Calculated properties

Formula, Case, Theory, Remark, Sole stable charge state within the Si₀.₇₅Ge₀.₂₅ band gap [e]
Si dangling bond (backed by two Si and one Ge) with added H near the interface of nitrided SiO2 on Si0.75Ge0.25(110) strained to Si, at a depth of 0.7 Å in the Si₀.₇₅Ge₀.₂₅ from interface 1, HSE06, one site in one model; shallow levels aren't counted; a lower structure may be missing, 0.00